First-principles data

Mg3Hf2TaN6 in C2/m, neutral Hf vacancy, 36-atom cell, from the pure elements by HSE (remark: doubtful: it includes the strain energy of another functional's geometry) -> defect formation energy 5.79 eV
MoAl₅ in R3̄c, point defect Zr_Mo, substitution level 1/8 by BEEF-vdW -> substitution energy E_sub 0.09 eV